First-principles data

1. UOS (P4/nmm), (100)-oriented surface, 9.4 Å film: SevenNet-l3i5 (machine-learned potential) specific surface energy 0.84 J m-2
2. Heusler MgPd2Sb, (110)-oriented surface, 9.1 Å film: DFT-LDA (remark: doubtful: it includes the strain energy of another functional's geometry) specific surface energy 0.92 J m-2
3. EuC2 (I4/mmm), (100)-oriented surface, 9.5 Å film: GGA-PBEsol specific surface energy 1.13 J m-2
4. BaRhB (P4/nmm), (101) surface, 10.8 Å film: r2SCAN+SOC (remark: doubtful: it includes the strain energy of another functional's geometry) specific surface energy 0.91 J m-2
5. RhGa4 (P-42_1c), (110)-oriented surface, 10.5 Å film: GGA-PBEsol (remark: doubtful: the cells may differ in a second way, such as a distortion that only some of them made, so their differences needn't come from the stated change) specific surface energy 0.88 J m-2
6. ordered Cd0.2Zn0.8Se0.8Te0.2 (I-4m2), (100)-oriented surface, 8.2 Å film: GGA-PBEsol specific surface energy 0.36 J m-2
7. Ni2Cu7 (P-31m), (10-10)-oriented surface, 3.7 Å film: GGA-PBEsol specific surface energy 2.20 J m-2
8. CaLa2Ru (C2/m), (100)-oriented surface, 6.3 Å film: PET-MAD-S 1.6 (machine-learned potential) specific surface energy 0.45 J m-2
9. Ti5Co6Ni (Immm), (001)-oriented surface, 17.8 Å film: vdW-DF3-opt1 (remark: doubtful: it includes the strain energy of another functional's geometry) specific surface energy 2.48 J m-2
10. Ru3CuAl6 (Amm2), (010)-oriented surface, 8.7 Å film: r2SCAN+D3(BJ)-ATM specific surface energy 1.93 J m-2
11. Nb2RhCo (P4/mmm), (110)-oriented surface, 5.9 Å film: r²SCAN specific surface energy 2.50 J m-2
12. VCoGe (Pnma), (010)-oriented surface, 3.6 Å film: GGA-PBEsol specific surface energy 2.23 J m-2
13. MnAlSi (I4mm), (110)-oriented surface, 10.6 Å film: rVV10 specific surface energy 1.94 J m-2
14. BaAu2 (I4_1/amd), (110)-oriented surface, 7.8 Å film: GGA-PBEsol specific surface energy 0.55 J m-2
15. WCo4Al (P-3m1), (10-10)-oriented surface, 12.0 Å film: EAM (force field) specific surface energy 2.05 J m-2
16. MnFeAl4 (P4/mmm), (101)-oriented surface, 8.5 Å film: SevenNet-l3i5 (machine-learned potential) specific surface energy 1.73 J m-2